Simulation summary

* (210)-oriented Zr3Si2 surface (P4/mbm): r²SCAN surface energy 2.23 J/m2
* (001)-oriented SrLiB2 surface (P4/mmm): r²SCAN+rVV10 surface energy 0.39 J/m2
* AgHg2GaSCl3 (P-1), (11-1) surface: r²SCAN surface energy 0.12 J/m2
* (001)-oriented Ti5Ge2N8 surface (Cmmm): r²SCAN surface energy 1.30 J/m2
* (201)-oriented Bi3Ni4 surface (Cmcm), no spin: r²SCAN+rVV10 surface energy 0.78 J/m2
* (10-11)-oriented LaCsTe2 surface (R-3m): r²SCAN+rVV10 surface energy 0.47 J/m2
* (100)-oriented AlInY4Si4 surface (P4/m): r²SCAN surface energy 1.01 J/m2
* (032)-oriented AcLaO2Te surface (Pmmn): r²SCAN+rVV10 surface energy 0.82 J/m2
* (11-21)-oriented Be3Pd2Zr surface (P6/mmm): r²SCAN+rVV10 surface energy 2.19 J/m2
* (310)-oriented Er2O6S surface (C2/c): r²SCAN surface energy 0.75 J/m2
* Co2PtAl3 (P-3m1), (01-12) surface: r²SCAN surface energy 1.91 J/m2
* Cs2Te3 (Cmc21), (112) surface: r²SCAN+rVV10 surface energy 0.26 J/m2